Computed values

According to r²SCAN+rVV10, ScCsCl3 (P63/mmc) has a calculated density of 3.40 g/cm³, an energy relative to competing phases of 4 meV/atom and an energy of cohesion of 4.16 eV per atom.
According to r²SCAN+rVV10, ordered Mg0.75Hg0.25 (P63/mmc) has a calculated density of 5.30 g/cm³, an energy relative to competing phases of 30 meV/atom, an energy of cohesion of 1.70 eV per atom and a DOS at the Fermi level of 0.25 per eV per atom.
At the r²SCAN+rVV10 level, Sn2InCl5 (C2/m) shows a calculated density of 3.84 g/cm³, an energy relative to competing phases of 75 meV/atom and an energy of cohesion of 3.13 eV per atom.
According to r²SCAN+rVV10, HfBiCl6 (P-1) has a calculated density of 4.11 g/cm³, an energy relative to competing phases of 88 meV/atom and an energy of cohesion of 3.81 eV per atom.